DFT results

A neutral Sb vacancy defect (8-fold site) in RbMg4Sb3 (R-3m, rhombohedral) (supercell of 32 atoms) was studied in DFT-r2SCAN, where its maximum local spin moment equals 0.058 μB.